Computed values

When thermal (plasma-free) ALD of Ru on Ru(0001), RuF5 + H2 chemistry (doses: 10 Pa for 2 s then 100 Pa for 10 s, with 5 s purges) is calculated with a mean-field microkinetic model on r2SCAN+rVV10//rev-vdW-DF2 (worse than guessing on published processes) (remark: this model missed its lab check; the window has gaps), the ALD window start temperature (temperature scan 50 to 400 °C) is 75 °C and the upper temperature limit of the ALD window (scanned from 50 to 400 °C) is 400 °C.